First-principles data

## pristine (100) facet of Cu, ordered monolayer of the thiol C12H10S (R-SH → RS* + ½ H2, R = biphenyl-4-yl), grafting density 4.51 molecules/nm², 2 per simulation cell
BEEF-vdW on rev-vdW-DF2 geometries results
remark: this kind of calculation missed its lab check; without the metal adatoms that real thiolates bind; such changes were mostly too negative
ΔWF upon coating: -1.17 eV